Calculated properties

SiO2 (silicon(IV) oxide) in Ibam, Be-on-Si substitution (BeSi) (site 2 of 2), sublattice concentration 1/12; SOGGA (remark: doubtful: it includes the strain energy of another functional's geometry); energy of substitution 6.71 eV
Ba3Cr2S6 in R-3c; HISS (remark: not the ground state); calculated maximum gap around the Fermi energy 2.407 eV; calculated HOMO-LUMO gap 2.407 eV; largest on-site spin moment 3.099 μB
WVS3Se in P3m1, neutral Se self-interstitial (Se_i), 36-atom simulation cell, with respect to the elemental phases; r2SCAN+D3(BJ); defect formation energy 1.93 eV
ScRh2Ni in P4/mmm; SCAN+rVV10; DOS near E_F (about ±0.4 eV) 0.977 states/eV per atom
Co5Ge3 in P6_3/mcm, Al-on-Ge substitution (AlGe), sublattice concentration 1/12; GGA-PBEsol; DOS near E_F (about ±0.4 eV) 0.981 states/eV per atom; spin polarisation near the Fermi level -49.18 %; net spin magnetisation per cell 13.66 μB; largest on-site spin moment 1.203 μB
SrMg2AsP in Cmmm; r2SCAN50; calculated E_gap 3.03 eV
Co4B6O13 in I-43m, Bi-on-Co substitution (BiCo), sublattice concentration 1/8; rMS-RPBEl (remark: not the ground state); net spin magnetisation per cell 20 μB; largest on-site spin moment 2.658 μB
MgBeCd4Zn2Te8 in Cm; GGA-PBEsol; mean atomic volume 30.8 Å³/atom